According to BEEF-vdW, Ga5As4Sb [R3m] has a volume per atom of 25 Å³ per atom. At the DFT-LDA level, CaGe₃S₄ [Pm, monoclinic] shows a directional harmonic mean hole mass ⟨1/mh*⟩⁻¹ of 0.111 m0.